DFT (PBEsol) gives L12 Pd₃Ti (+2% biaxial strain in (001), no Poisson relaxation) (remark: without LO-TO splitting) a highest-frequency Γ mode without LO–TO splitting of 203 1/cm.